Computed values

cubic LaNi₂(100)/cubic MgS(100) junction | r2SCAN+rVV10 (remark: this method failed a lab check: work of separation) | ideal work of separation: 1.17 J m-2
cubic Nb₃Sn(110)/hexagonal NaO(10-10) junction | r2SCAN+rVV10 (remark: this method failed a lab check: work of separation) | ideal work of separation: 4.59 J m-2
Fm-3m Cu(100) on C2/m As2Te3(001) | r2SCAN+rVV10 (remark: this method failed a lab check: work of separation) | ideal work of separation: 1.51 J m-2
C2/m Zn2V2O7(021) on P-3m1 ZrS2(0001) | r2SCAN+rVV10 | ideal work of separation: 0.248 J m-2 | shortest film–substrate distance: 2.18 Å | interface dipole: 0.00417 eV
hexagonal BN(0001)/rhombohedral Cs₂O(0001) junction | r2SCAN+rVV10 | ideal work of separation: 0.256 J m-2 | shortest film–substrate distance: 3.54 Å | interface dipole: -0.00835 eV
cubic Ar(110)/hexagonal GaN(11-20) junction | r2SCAN+rVV10 | ideal work of separation: 0.131 J m-2 | shortest film–substrate distance: 3.06 Å | interface dipole: -0.634 eV
rhombohedral KLaS₂(10-14)/cubic SrS(100) junction | r2SCAN+rVV10 | ideal work of separation: 1.03 J m-2 | shortest film–substrate distance: 2.95 Å | interface dipole: 0.0891 eV
Fm-3m Al(100) on I-4 ZnGa2S4(100) | r2SCAN+rVV10 (remark: this method failed a lab check: work of separation) | ideal work of separation: 0.910 J m-2
orthorhombic LaBO₃(100)/hexagonal MoSe₂(0001) junction, fit 2 | r2SCAN+rVV10 | ideal work of separation: 0.370 J m-2 | shortest film–substrate distance: 2.82 Å | interface dipole: -0.0114 eV
rhombohedral GeSb₂Te₄(0001)/monoclinic GdNbO₄(010) junction | r2SCAN+rVV10 | ideal work of separation: 0.340 J m-2 | shortest film–substrate distance: 3.16 Å | interface dipole: -0.191 eV
cubic Mg₂Ge(111)/cubic BeTe(110) junction | r2SCAN+rVV10 | ideal work of separation: 0.381 J m-2 | shortest film–substrate distance: 2.42 Å | interface dipole: -0.654 eV
cubic NdS(100)/cubic Au(100) junction | r2SCAN+rVV10 | ideal work of separation: 2.02 J m-2 | shortest film–substrate distance: 3.18 Å | work function of the film minus that of the substrate: -2.78 eV
Cmcm InI(111) on Fm-3m LiF(100) | r2SCAN+rVV10 | ideal work of separation: 0.207 J m-2 | shortest film–substrate distance: 2.91 Å | interface dipole: 0.305 eV
rhombohedral Bi(0001)/monoclinic CaGa₄O₇(20-1) junction | r2SCAN+rVV10 (remark: this method failed a lab check: work of separation) | ideal work of separation: 0.380 J m-2
P4/mmm MnIr(110) on Pm-3m TmTl(110), fit 4 | r2SCAN+rVV10 | ideal work of separation: 3.31 J m-2 | shortest film–substrate distance: 2.64 Å | work function of the film minus that of the substrate: 1.12 eV
Fm-3m PbSe(100) on C2/m As2Te3(201), fit 2 | r2SCAN+rVV10 | ideal work of separation: 0.303 J m-2 | shortest film–substrate distance: 3.27 Å | interface dipole: 0.000603 eV
Fm-3m Au(110) on P63/mmc InGaO3(11-20), fit 2 | r2SCAN+rVV10 (remark: this method failed a lab check: work of separation) | ideal work of separation: 1.17 J m-2
W(100) (Im-3m)/cubic Mg₃P₂(110) junction | r2SCAN+rVV10 (remark: this method failed a lab check: work of separation) | ideal work of separation: 3.00 J m-2
cubic Al(110)/triclinic Fe₃Al₂Si₃(001) junction | r2SCAN+rVV10 (remark: this method failed a lab check: work of separation) | ideal work of separation: 3.04 J m-2
R-3 In6WO12(12-3-1) on R-3c CaCO3(21-34) | r2SCAN+rVV10 | ideal work of separation: 1.22 J m-2 | shortest film–substrate distance: 2.12 Å | interface dipole: 0.411 eV
cubic BeTe(100)/tetragonal ZnP₂(001) junction | r2SCAN+rVV10 | ideal work of separation: 0.610 J m-2 | shortest film–substrate distance: 2.08 Å | interface dipole: 1.11 eV
I4/m Nb5Te4(110) on P63/mmc TaS2(0001) | r2SCAN+rVV10 | ideal work of separation: 0.650 J m-2 | shortest film–substrate distance: 2.69 Å | work function of the film minus that of the substrate: -2.05 eV
cubic HoHg(111)/tetragonal Hf₂Ge(112) junction | r2SCAN+rVV10 | ideal work of separation: 3.15 J m-2 | shortest film–substrate distance: 2.74 Å | work function of the film minus that of the substrate: -0.871 eV
trigonal SiTe₂(0001)/orthorhombic AlInN₂(100) [wurtzite (11-20)] junction | r2SCAN+rVV10 (remark: this method failed a lab check: work of separation) | ideal work of separation: 0.504 J m-2
Rh(001) on TiO2(101) (anatase structure) | r2SCAN+rVV10 (remark: this method failed a lab check: a work of adhesion's change between two substrates) | ideal work of separation: 1.44 J m-2 | work of adhesion Wad (at most 2γ_metal): 1.44 J m-2 | equilibrium wetting angle θeq: 122 deg
rhombohedral NaYS₂(0001)/orthorhombic Pb₃O₄(110) junction | r2SCAN+rVV10 | ideal work of separation: 0.677 J m-2 | shortest film–substrate distance: 2.20 Å | interface dipole: -1.52 eV
hexagonal V₂AlC(0001)/hexagonal Hf₂S(0001) junction | r2SCAN+rVV10 | ideal work of separation: 4.33 J m-2 | shortest film–substrate distance: 2.61 Å | work function of the film minus that of the substrate: 0.374 eV
Pmc21 InGaN2(110) [wurtzite (10-10)] on Cmcm InPO4(010) | r2SCAN+rVV10 | ideal work of separation: 2.19 J m-2 | shortest film–substrate distance: 1.86 Å | interface dipole: -3.14 eV
I41/amd ZrSiO4(100) on P63/mmc TlInS2(0001) | r2SCAN+rVV10 | ideal work of separation: 0.219 J m-2 | shortest film–substrate distance: 3.04 Å | interface dipole: 0.0673 eV
hexagonal Mg(0001)/cubic LaTe(100) junction | r2SCAN+rVV10 | ideal work of separation: 0.786 J m-2 | shortest film–substrate distance: 2.99 Å | work function of the film minus that of the substrate: 1.09 eV
cubic TiN(100)/cubic PtP₂(100) junction | r2SCAN+rVV10 (remark: this method failed a lab check: work of separation) | ideal work of separation: 2.31 J m-2
orthorhombic Ca₂Si(100)/cubic BaF₂(111) junction, fit 2 | r2SCAN+rVV10 | ideal work of separation: 0.492 J m-2 | shortest film–substrate distance: 2.16 Å | interface dipole: 1.02 eV